Computed values

ErNi4B (P6/mmm)
functional: r²SCAN
stiffness coefficient c11: 292 GPa
stiffness coefficient c12: 109 GPa
stiffness coefficient c13: 123 GPa
stiffness coefficient c33: 331 GPa
stiffness coefficient c44: 77.2 GPa

CuIn2 (C2/c)
functional: r²SCAN
plasma frequency: 9.06 eV
rms Fermi velocity ⟨v_F²⟩^(1/2): 13.4 ×10⁵ m/s
ρλ: 8.40 ×10⁻¹⁶ Ω m²
lowest free-carrier plasma energy: 8.96 eV
highest plasma frequency ωp in any direction: 9.22 eV
electrical resistivity times electron mean free path (ρ·λ) for transport along the best axis: 7.98 ×10⁻¹⁶ Ω m²

YCoRuP2 (I-4m2)
functional: r²SCAN
P 3p orbital occupancy per atom: 3.5
normalized first moment of the occupied P 3p projected density of states about EF: -5.55 eV

Li5AlSi2O8 (C2)
functional: r2SCAN + spin-orbit coupling
energy separation of the spin-split valence bands: 0.00 meV
magnitude of the conduction-band spin splitting: 0.00 meV